[PBEsol] grain boundary diffusion of Re in bcc Mo along the Σ3(111)[1-10] symmetric tilt boundary (remark: the same calculation in r2SCAN missed its lab check): migration barrier of the pair of substitutional Re and a vacancy on Mo sites (along [1-10]) = 1.36 eV, migration barrier of the pair of substitutional Re and a vacancy on Mo sites (along [11-2]) = 1.92 eV, migration barrier of the Re interstitial or interstitialcy (along [1-10]) = 1.42 eV, migration barrier of the Re interstitial or interstitialcy (along [11-2]) = 1.43 eV